- α-cristobalite SiO2(101) slab bearing 4.9 single silanols (≡Si-OH) per square nanometer of surface, band of the Si-O stretch of OH bonded to Si (mixed with the bend of OH bonded to Si; motion of the slab's own bonds; 6 modes per cell) at the reacting site before the step O-H* + SiMe3(OEt) → O-SiMe2(OEt)* + CH4, 1.6 nm² per periodic cell: rev-vdW-DF2 (remark: not checked against measurements) IR band intensity per simulation cell (electric field along the surface normal) 410 km/mol